r²SCAN gives Al2Cu2PdRhTi2 (No. 115) an Al NQCC (absolute value) of 0.940 MHz and a highest NQR transition frequency for Al of 0.255 MHz.
r2SCAN+U+rVV10 gives MnBa2I6 (No. 14) a Mn NQCC (absolute value) of 16.9 MHz and a highest NQR transition frequency for Mn of 4.52 MHz.